{"compound": "YAu2", "space_group": "I4/mmm", "method": "HSE06 hybrid DFT", "remark": "not checked against measurements", "total Fermi surface area, summed over both spins [Å⁻²]": 18.4, "average carrier speed at the Fermi level [×10⁵ m/s]": 8.76, "N(EF) [states/(eV atom)]": 0.294}
{"compound": "A15 Mo3Ge", "space_group": "Pm-3n", "method": "DFT (PBEsol)", "remark": "not checked against measurements", "total Fermi surface area, summed over both spins [Å⁻²]": 32.5, "average carrier speed at the Fermi level [×10⁵ m/s]": 6.27, "N(EF) [states/(eV atom)]": 0.489}
{"compound": "Ti3AlC2", "space_group": "P63/mmc", "method": "r2SCAN with spin–orbit coupling", "remark": "not checked against measurements", "total Fermi surface area, summed over both spins [Å⁻²]": 15.2, "average carrier speed at the Fermi level [×10⁵ m/s]": 4.48, "N(EF) [states/(eV atom)]": 0.293}
{"compound": "CsCl-type CdAu", "method": "RPBE", "remark": "not checked against measurements; the lattice has imaginary phonons at 295 K in one or more functionals", "total Fermi surface area, summed over both spins [Å⁻²]": 32.0, "average carrier speed at the Fermi level [×10⁵ m/s]": 14.9, "N(EF) [states/(eV atom)]": 0.272}
{"compound": "MoP", "space_group": "P-6m2", "method": "r2SCAN with spin–orbit coupling", "remark": "not checked against measurements", "total Fermi surface area, summed over both spins [Å⁻²]": 26.9, "average carrier speed at the Fermi level [×10⁵ m/s]": 7.04, "N(EF) [states/(eV atom)]": 0.371}
{"compound": "L10 CdPd", "method": "RPBE", "remark": "not checked against measurements", "total Fermi surface area, summed over both spins [Å⁻²]": 24.8, "average carrier speed at the Fermi level [×10⁵ m/s]": 11.4, "N(EF) [states/(eV atom)]": 0.260}
{"compound": "L12 Rh3Ti", "method": "RPBE", "remark": "not checked against measurements", "total Fermi surface area, summed over both spins [Å⁻²]": 42.9, "average carrier speed at the Fermi level [×10⁵ m/s]": 4.99, "N(EF) [states/(eV atom)]": 0.957}
{"compound": "cubic Laves phase Cr2Ti", "method": "LAK", "remark": "not checked against measurements", "total Fermi surface area, summed over both spins [Å⁻²]": 21.8, "average carrier speed at the Fermi level [×10⁵ m/s]": 4.90, "N(EF) [states/(eV atom)]": 0.399}